Simulation summary

- PdCu5 (space group #12): r2SCAN nearest neighbours (Cu–Cu) 2.52 Å, nearest neighbours (Pd–Cu) 2.58 Å
- Rb3Ag2MgBr9 (space group P-3m1): r2SCAN+rVV10 electrons per atom (filled shells, Rb 4p) 6.0, band centre from the Fermi level (filled shells, Rb 4p) -9.83 eV, electrons per atom (filled shells, Ag 4d) 9.6, band centre from the Fermi level (filled shells, Ag 4d) -3.75 eV, electrons per atom (filled shells, Br 4p) 5.6, band centre from the Fermi level (filled shells, Br 4p) -1.94 eV